First-principles data

When LaScZr$_{2}$P$_{4}$ [P2/m] (superlattice period 1 + 1) is calculated with DFT-LDA, the density of states within about 0.4 eV of the Fermi level is 0.399 states/eV per atom.

When Cr$_{2}$Ru$_{5}$Rh$_{5}$ [Pmma] (superlattice period 2 + 2) is calculated with TASK, the density of states within about 0.4 eV of the Fermi level is 1.056 states/eV per atom.

We ran DFT (PBEsol) on VIr$_{2}$ [C2/m] and found that its density of states within about 0.4 eV of the Fermi level is 0.929 states/eV per atom and its highest zone-centre vibration of the computed cell is 294.8 cm⁻¹.

We ran DFT (PBEsol) on Hf$_{3}$Zr$_{3}$Ge$_{2}$N [P$\bar{3}$1m] (superlattice period 2 + 2) and found that its density of states within about 0.4 eV of the Fermi level is 0.787 states/eV per atom.

We ran DFT-LDA on LaAg$_{2}$AlIn [I4mm] (superlattice period 1 + 1) and found that its density of states within about 0.4 eV of the Fermi level is 0.634 states/eV per atom.

We ran WC on CaMg2InO [P4/mmm] and found that its density of states within about 0.4 eV of the Fermi level is 0.317 states/eV per atom.

When C15 ScAl$_{2}$ [Fd$\bar{3}$m] is calculated with rSCAN, the density of states within about 0.4 eV of the Fermi level is 0.520 states/eV per atom.

When Pt2CuIn [I4/mmm] is calculated with DFT (r2SCAN), the density of states within about 0.4 eV of the Fermi level is 0.272 states/eV per atom.

We ran hybrid DFT (HSE06) on BaSr3In4As2P2 [Cm] (2 + 2 superlattice) (remark: doubtful) and found that its density of states within about 0.4 eV of the Fermi level is 0.187 states/eV per atom.

When Ti2Co4IrPt [P4/mmm] (1 + 1 superlattice) is calculated with DFT (r2SCAN), the density of states within about 0.4 eV of the Fermi level is 0.945 states/eV per atom.

When ZrAuGa [P6$_{3}$/mmc] is calculated with DFT (PBEsol), the density of states within about 0.4 eV of the Fermi level is 0.641 states/eV per atom, the shear modulus (Hill average) is 62.80 GPa, the Young's modulus (Hill average) is 164.0 GPa, the elastic constant C11 is 272.6 GPa, the elastic constant C12 is 105.8 GPa and the elastic constant C13 is 100.2 GPa.

We ran GAM on Ti3Mn3O [P31m] (1 + 1 superlattice) and found that its density of states within about 0.4 eV of the Fermi level is 0.780 states/eV per atom, its spin polarisation near the Fermi level is -3.39 % and its largest spin moment on one atom is 3.340 μB.